DFT results

C10H14Cl4CoN4 (C2/c), neutral Cl vacancy, site 8f at 0.1 0.05 0.63, Cl-rich
functional: r²SCAN+rVV10
formation energy without structural relaxation: 3.83 eV
change in net magnetisation: -1 μB

BaTe4O9 (C2/c), interstitial Te, in the growth that favours it most
functional: r²SCAN with HSE06 band edges
remark: further charges may be stable
E_f(q = +4, E_F = E_VBM): -2.88 eV
E_f(q = +3, E_F = E_VBM): -1.74 eV
E_f(q = +2, E_F = E_VBM): -0.76 eV
E_f(q = +1, E_F = E_VBM): 0.85 eV
E_f(q = 0, E_F = E_VBM): 2.60 eV
E_f(q = -1, E_F = E_VBM): 6.14 eV

Cd3 Se1 Te2 (Cc, #9), Se-on-Cd antisite defect (SeCd), site 4a: 0.0 0.24 0.52
functional: r²SCAN+rVV10 with HSE06 band edges
remark: further charges may be stable
(2+/+) thermodynamic transition level above the valence band edge: 0.03 eV
(2+/+) thermodynamic transition level below the conduction band edge: 1.44 eV
(+/0) thermodynamic transition level above the valence band edge: 0.26 eV
(+/0) thermodynamic transition level below the conduction band edge: 1.21 eV
(0/2−) thermodynamic transition level above the valence band edge: 1.25 eV
(0/2−) thermodynamic transition level below the conduction band edge: 0.21 eV

Mg1 O8 Zn7 (Cm, #8), Co on the Mg site (CoMg)
functional: r²SCAN with HSE06 band edges
(2+/+) thermodynamic transition level above the valence band edge: 0.34 eV
(2+/+) thermodynamic transition level below the conduction band edge: 2.48 eV
(+/0) thermodynamic transition level above the valence band edge: 1.52 eV
(+/0) thermodynamic transition level below the conduction band edge: 1.30 eV

P2 Pr1 Rh2 (P4/nmm, #129), (001) surface plane, Pr termination above Rh
functional: r2SCAN
work function φ: 2.7 eV

O2 Zr1 (P4₂/nmc, #137), Pd on the Zr site (PdZr)
functional: r²SCAN with HSE06 band edges
N_unpaired (q = -4): 0.00

zircon (ZrSiO₄), vacancy–P complex (VO–PSi)
functional: HSE06
(−/3−) thermodynamic transition level above the valence band edge: 5.65 eV
(−/3−) thermodynamic transition level below the conduction band edge: 0.80 eV

Ba2 Mn1 O6 U1 (Fm3̄m, #225), (100) surface plane, a half layer of Ba₂O₂ termination above MnUO₄
functional: r²SCAN+U
calculated surface bandgap E_g: 0.66 eV